Computed values

## hafnium tungsten niobium carbide (HfWNbC3) (P3m1, #156)
PBE results
formation enthalpy: -0.51 eV/atom